We ran r²SCAN on Au₄GeBi [F4̄3m, cubic] and found that its E_form is 0.17 eV per atom.
When Ca2Pd3Ag [R-3m] is calculated with r²SCAN, the E_form is -0.62 eV per atom.